First-principles data

monoclinic CaYAlGeO₆ (space group Pc); HSE06; net spin moment: 0.00 μB per atom
tetragonal BaPtSb (space group I4₁md); r2SCAN; net spin moment: 0.00 μB per atom